Calculated properties

2-atom Ir cluster on hydroxylated monoclinic HfO2(-111), with 2.3 terminal OH and 2.3 bridging OH per nm², best structure found, including reacted configurations by PBEsol (remark: the same calculation in r2SCAN+rVV10 missed its lab check; it reacts with the surface, and a lower structure may well be missing) => average adatom–adatom binding energy per atom of the cluster, isolated-adatom reference (positive = attractive) 0.50 eV
α-quartz SiO2(10-10) with 7.6 vicinal silanols per nm², etch step (*O)3SiF + HCl(g) → (*O)2SiClF + *OH (HCl breaking the Si-O back bond), 1.31 nm² cell by HSE06-D3(BJ)//r2SCAN+rVV10 with a CCSD(T) cluster correction (remark: not checked against measurements) => pre-reaction adsorption energy (negative = favorable) -0.49 eV, reaction energy ΔEr (product relative to isolated reactants) 0.33 eV